{"compound": "LaB2C", "space_group": "Pbam", "method": "DFT-r2SCAN", "ε1 at 633 nm": 3.1, "imaginary permittivity ε″ at 633 nm": 11}